Rh(hfac)(CO)2/N2O thermal ALD process for Rh on Rh(111), doses: 10 Pa for 2 s then 100 Pa for 10 s, with 5 s purges, hfac: hexafluoroacetylacetonate by a mean-field microkinetic model on r2SCAN+rVV10//rev-vdW-DF2 (worse than guessing on published processes) (remark: this model missed its lab check; the model has no sink for the precursor's carbon, so any that stays limits growth; the slab's lower magnetic state isn't used; self-limited growth) => net Rh GPC at 300 °C 2.1 atoms/nm², net Rh GPC at 400 °C 4.6 atoms/nm²